## gas-phase reaction HfH(OMe)3 → Hf(OMe)3 + H
PBE0-D3(BJ) results
Hf-H bond length to the leaving ligand in the reactant: 1.851 Å
total WMBO to the leaving ligand: 0.82
relaxed force constant of the bond that breaks: 164 N/m
net Bader charge on the leaving group in the reactant: -0.58 e
electronic dissociation energy to unrelaxed fragments: 343 kJ mol⁻¹